The (110) surface of Zr8Sn (space group I4/mmm) (6.8 Å film) was studied in HISS, where its calculated bandgap energy equals 0.00 eV.
Within HISS, RuSnPb7 (space group P-6) is found to have a calculated bandgap energy of 0.00 eV.
Within MS-B86bl, Pt4AlGa (space group Pmc21) is found to have a calculated bandgap energy of 0.00 eV.
Within PBEsol+SOC, tetragonal La₃Cr₂N₆ (space group I4/mmm) is found to have a calculated bandgap energy of 0.00 eV.
Within DFT-PBEsol, the (100) surface of CeRu2P2 (space group I4/mmm) (6.0 Å film) is found to have a calculated bandgap energy of 0.00 eV.
In experiments on bulk ZrO2 (phase not stated), the band gap is 5.8 eV. the orthorhombic-I zirconium(IV) oxide(010) surface (film 5.0 angstroms in thickness) was studied in DFT-HSE06, where its calculated bandgap energy equals 5.19 eV.
the orthorhombic GeSiO₄(010) surface (space group Cmmm) (film 9.2 angstroms in thickness) was studied in GW (G0W0 from r²SCAN), where its calculated bandgap energy equals 5.48 eV.
orthorhombic La₃YBi₂Sb₂ (space group Cmmm) was studied in LAK, where its calculated bandgap energy equals 0.00 eV.
the tetragonal CaPd₄Sn₂(101) surface (space group I4/mcm) (film 14.5 angstroms in thickness) was studied in DFT-HSE06, where its calculated bandgap energy equals 0.00 eV.
Within HSE12+SOC, the cubic MgYAuAg(110) surface (space group F4̄3m) (film 7.3 angstroms in thickness) is found to have a calculated bandgap energy of 0.00 eV.
Within DFT-r2SCAN, the tetragonal Hg₂SeTe(100) surface (space group P4̄m2) (film 20.2 angstroms in thickness) (remark: doubtful: the gap is so narrow that the bands may be crossed or inverted) is found to have a calculated bandgap energy of 0.13 eV.
Within DFT-r2SCAN, Cs2KMoBr6 (space group Fm-3m) is found to have a calculated bandgap energy of 2.38 eV.
The (100) surface of MnFeCoNi (space group I-4m2) (3.5 Å film) was studied in DFT-HSE06, where its calculated bandgap energy equals 0.00 eV.
the hexagonal Sc₃Pd₂Zn₃(101̄0) surface (space group P6̄2m) (film 11.9 angstroms in thickness) was studied in DFT-HSE06, where its calculated bandgap energy equals 0.00 eV.
Within DFT-HSE06, orthorhombic AuBiTe₃ (space group Cmc2₁) is found to have a calculated bandgap energy of 0.57 eV.
orthorhombic Al₅PAsSb₃ (space group Imm2) was studied in DFT-HSE06, where its calculated bandgap energy equals 1.56 eV.